Calculations on trigonal In2H2IBr3 (P3m1, #156) with rVV10 yield a formation energy per atom of -0.32 eV atom⁻¹. Calculations on trigonal LaAgCdP2 (P3m1, #156) with r2SCAN yield an electron effective mass of 0.43 mₑ. With HSEsol, we obtain for cubic Hf3VC4 (Pm-3m, #221) a theoretical band-gap energy of 0.00 eV. Calculations on PtIr (Pmmn) with r2SCAN yield a density of 21.72 g/cm^3, a ⟨dNN⟩ of 2.690 Å, an a-axis lattice constant of 2.760 Å, a b-axis lattice constant of 3.882 Å, a c of 5.527 Å and an average of the 12 shortest interatomic distances from the Ir site of 2.744 Å. With AM05, we obtain for monoclinic CaLaPdZn2 (C2, #5) an average volume per atom of 21.6 A^3/atom. With HSE06, we obtain for hexagonal LaGdCo6B4 (P6/mmm, #191) a density of electronic states g(E) within roughly 0.4 eV on either side of the Fermi level of 0.171 states/eV per atom, a near-EF spin polarization of 13.65 % and a largest on-site spin moment of 6.977 μ_B. Calculations on tetragonal Li2SrTiO4 (I-42m, #121) with PBEsol+D3(BJ) yield a theoretical band-gap energy of 4.71 eV. With r²SCAN+rVV10, we obtain for tetragonal Sb3S2 (I4/mmm, #139) a density of 5.811 g/cm^3, a ⟨dNN⟩ of 2.888 Å, an a-axis lattice constant of 3.498 Å, a c of 20.05 Å and a Sb-site bond distance averaged over the first neighbor shell of 3.268 Å.